Simulation summary

Ru in fcc Ir: grain-boundary diffusion, Σ9 (221)[1-10] symmetric tilt by r²SCAN (remark: this method missed its lab check) → migration energy of the substitutional ruthenium–iridium vacancy complex along [1-10] 1.62 eV, migration energy of the substitutional ruthenium–iridium vacancy complex along [11-4] 1.77 eV